DFT results

Formula, Space group, System, Method, Remark, Result
NbYN2(100) slab, #62, film 5.6 angstroms in thickness, AM05, doubtful: the gap is so narrow that the bands may be crossed or inverted, calculated band gap 0.05 eV
B2 CoSc, -, -, TM, "doubtful: the moment doesn't fit the electron count, so bands are partly filled on this k-mesh", largest atomic spin magnetic moment 0.737 Bohr magnetons
ScZrZn2, Fm-3m, "(110) surface, 7.0 Å film", r²SCAN, -, work function φ 4.06 eV
In3Al4AsSb6, R3m, "neutral In vacancy (next to 1 As and 3 Sb), 42-atom cell, from the pure elements", PBEsol, doubtful: it relaxed to a cell whose proportions differ from the given one's by over 8%, formation energy E_f 1.76 eV
LiO(010) slab, #62, film 9.8 angstroms in thickness, r2SCAN+rVV10, -, ionization energy 5.49 eV
MgHgZn4Te6, Cm, -, r2SCAN+D3(BJ), -, formation enthalpy -0.54 eV per atom
Ti2Hf3C2N3, #166, "neutral antisite Ti on the Hf sublattice (TiHf) (next to 6 C), 40-atom simulation cell", r2SCAN+rVV10, -, "near-Fermi-level density of states (DOS, window half-width ≈ 0.4 eV) 0.289 states/eV per atom"
WRh2O6(001) slab, #136, film 18.0 angstroms in thickness, r2SCAN+SOC, doubtful: the gap is so narrow that the bands may be crossed or inverted, calculated band gap 0.06 eV
chalcopyrite ZnSiP2, I-42d, "Rh substituting for Si, 12.5% Rh", LMBJ, -, total magnetization of the cell 1 Bohr magnetons; largest atomic spin magnetic moment 0.365 Bohr magnetons
InPbCsBr4Cl2, #5, -, SevenNet-l3i5 (machine-learned potential), -, polycrystalline transverse sound velocity 1.010 km s⁻¹; Debye characteristic temperature from elastic data 96.43 K
Mo3ReS6Se2, Imm2, "Ta substituting for Mo (next to 6 S), 1 in 6", r2SCAN+D3(BJ)-ATM, -, energy of substitution -2.11 eV
Ta3TiP4, C2, -, r²SCAN, -, "near-Fermi-level density of states (DOS, window half-width ≈ 0.4 eV) 0.458 states/eV per atom; mixing energy relative to TiP and TaP in the I41md structure 8.612 meV atom⁻¹"